Simulation summary

Calculations on a neutral Al vacancy (site 3 of 3) in InGa2Al3N6 (Cm) (36-atom cell, from the pure elements) with PET-OMat-S+D3(BJ) (machine-learned potential) yield a ΔEf of 9.52 eV. Calculations on a neutral missing Rh atom in RhNb3 (Pm-3n) (Rh-rich case, periodic cell with 32 atoms) with r²SCAN (remark: doubtful: it includes the strain energy of another functional's geometry) yield a ΔEf of 4.68 eV. Calculations on a neutral C antisite on the Si site (site 5 of 6) in MoSi3C4 (Cm) (relative to the pure elements, supercell of 32 atoms) with r²SCAN (remark: doubtful: it includes the strain energy of another functional's geometry) yield a ΔEf of 4.78 eV. Calculations on a neutral Nb antisite on the Na site in NbTaLiNaO6 (R3) (relative to the pure elements, supercell of 40 atoms) with SevenNet-l3i5 (machine-learned potential) yield a ΔEf of 3.20 eV. Calculations on a neutral Au antisite on the Pd site in L12 Au3Pd (Au-rich case, periodic cell with 32 atoms) with MACE-MPA-0 (machine-learned potential) yield a ΔEf of -0.04 eV. With GGA-PBE, we obtain for a neutral missing Si atom in hafnon (hafnium(IV) silicate) (relative to the pure elements, supercell of 36 atoms) a ΔEf of 14.79 eV. Calculations on a neutral P antisite on the In site (next to 3 As and 1 P) in In6PAs5 (C222) (relative to the pure elements, supercell of 24 atoms) with GGA-PBEsol (remark: doubtful: it includes the strain energy of another functional's geometry) yield a ΔEf of 1.86 eV. Calculations on a neutral missing C atom (site 3 of 6) in SnSi5C6 (P3m1) (relative to the pure elements, supercell of 48 atoms) with LDA (remark: doubtful: it includes the strain energy of another functional's geometry) yield a ΔEf of -0.04 eV. With SevenNet-0 (machine-learned potential), we obtain for a neutral missing Te atom (site 4 of 7) in ScGeBi3Te7 (P3m1) (relative to the pure elements, supercell of 36 atoms) (remark: doubtful: it includes the strain energy of another functional's geometry) a ΔEf of 1.22 eV. With r²SCAN, we obtain for a neutral Al interstitial in AlGaN2 (Cm) (relative to the pure elements, supercell of 36 atoms) a ΔEf of 7.73 eV. With GGA-PBE, we obtain for a neutral missing C atom (site 1 of 3) in LiBC5 (Amm2) (relative to the pure elements, supercell of 28 atoms) a ΔEf of 6.69 eV. Calculations on a neutral missing Ir atom (site 2 of 2) in IrO2 (iridium(IV) oxide) (Cmmm) (+1% biaxial (110) strain, 24-atom supercell, O-rich conditions) with GGA-PBE (remark: doubtful: it includes the strain energy of another functional's geometry) yield a ΔEf of 0.84 eV. Calculations on a neutral missing N atom (site 1 of 8) in ZrHf2Si3N8 (P1) (relative to the pure elements, supercell of 28 atoms) with GGA-PBE (remark: doubtful: it includes the strain energy of another functional's geometry) yield a ΔEf of 3.60 eV. With rev-vdW-DF2, we obtain for a neutral Se antisite on the S site (site 2 of 3) in W2S3Se (P3m1) (relative to the pure elements, supercell of 24 atoms) (remark: doubtful: it includes the strain energy of another functional's geometry) a ΔEf of 0.81 eV. Calculations on a neutral missing Si atom in orthorhombic magnesium metasilicate perovskite (relative to the pure elements, supercell of 40 atoms) with MACE-MPA-0 (machine-learned potential) yield a ΔEf of 11.95 eV. Calculations on a neutral Te vacancy (next to 2 Ga and 1 V) in GaVTe4 (P2/m) (24-atom cell, from the pure elements) with SevenNet-l3i5 (machine-learned potential) (remark: doubtful: it includes the strain energy of another functional's geometry) yield a ΔEf of 0.55 eV. With rev-vdW-DF2, we obtain for a neutral Sn interstitial in α-SnO (P4/nmm) (32-atom cell, O-rich) a ΔEf of 6.86 eV. With r2SCAN+D3(BJ)-ATM, we obtain for a neutral missing P atom (next to 1 Al and 3 In) in Al2InP3 (P3m1) (biaxially strained by -2.4% in the (0001) plane ({111} in cubic notation), cell of 24 atoms, elemental reference states) a ΔEf of 2.23 eV. Calculations on a neutral Ti vacancy (site 3 of 4) in Hf3TaTi4Si8 (Pm) (32-atom cell, from the pure elements) with GGA-PBEsol yield a ΔEf of 3.38 eV. With LDA, we obtain for a neutral Ti interstitial in Ti (P6/mmm) (36-atom cell, from the pure elements) (remark: doubtful: it includes the strain energy of another functional's geometry) a ΔEf of 3.37 eV. Calculations on a neutral interstitial H atom in ZrHf3O8 (I-42m) (relative to the pure elements, supercell of 24 atoms) with LDA (remark: doubtful: it includes the strain energy of another functional's geometry) yield a ΔEf of 2.20 eV. With MACE-MPA-0+D3(BJ) (machine-learned potential), we obtain for a neutral Se vacancy (site 3 of 3) in La3CuGeSe7 (P63) (24-atom cell, from the pure elements) a ΔEf of 1.80 eV. Calculations on a neutral missing Ti atom (site 3 of 3) in Ti3NbSi4 (Pmmm) (relative to the pure elements, supercell of 32 atoms) with GGA-PBEsol (remark: doubtful: it includes the strain energy of another functional's geometry) yield a ΔEf of 2.25 eV. Calculations on a neutral N interstitial in InScYN3 (P3m1) (relative to the pure elements, supercell of 24 atoms) with GGA-PBE (remark: doubtful: it includes the strain energy of another functional's geometry) yield a ΔEf of 3.31 eV. Calculations on a neutral In antisite on the Ga site (site 2 of 2) in Ga3In4As7 (P1) (relative to the pure elements, supercell of 28 atoms) with GGA-PBEsol yield a ΔEf of 0.22 eV. With GGA-PBE, we obtain for a neutral Ti antisite on the Al site in γ-titanium monoaluminide (Ti-rich case, periodic cell with 32 atoms) a ΔEf of 0.17 eV. Calculations on a neutral Pd antisite on the Pt site in PdPtSi (I-4m2) (relative to the pure elements, supercell of 24 atoms) with r²SCAN yield a ΔEf of 0.26 eV. With WC, we obtain for a neutral interstitial H atom in MoW2Si6 (Fmmm) (relative to the pure elements, supercell of 27 atoms) (remark: doubtful: it includes the strain energy of another functional's geometry) a ΔEf of 1.22 eV. With TPSS, we obtain for a neutral Se vacancy (site 5 of 5) in Nb2W2Se5Te3 (P3m1) (36-atom cell, from the pure elements) (remark: doubtful: it includes the strain energy of another functional's geometry) a ΔEf of 2.68 eV. With GGA-PBEsol, we obtain for a neutral missing P atom (next to 4 In) in AlInP2 (P-4m2) (32-atom supercell at -1% equibiaxial strain parallel to (001), pure elements as reservoirs) a ΔEf of 2.36 eV. Calculations on a neutral missing N atom in willemite-II trisilicon tetranitride (Si-rich case, periodic cell with 28 atoms) with GGA-PBE yield a ΔEf of 3.42 eV. With GGA-PBEsol, we obtain for a neutral missing N atom (site 2 of 4) in Nb5Ta3N8 (Pm) (relative to the pure elements, supercell of 32 atoms) a ΔEf of 3.06 eV.